Computed values

Na2C2O5 in P21 | r2SCAN meta-GGA | calculated direct band gap 5.90 eV